Calculations on Nb6GeSb [No. 200] with DFT-r2SCAN yield a ρ_calc of 8.79 g/cm^3, an energy relative to competing phases of 40 meV/atom, a cohesive energy (E_coh) of 5.96 eV atom⁻¹ and a density of states at the Fermi energy of 1.23 per eV per atom.